Simulation summary

According to r²SCAN, hexagonal TaNbB4 in P6/mmm has a B_0 of 306 GPa, a shear modulus of 208 GPa and an E of 509 GPa.

According to GGA-PBEsol, tetragonal LiTi2Zn2Al in P4/mmm has a B_0 of 77 GPa, a shear modulus of 52 GPa and an E of 127 GPa.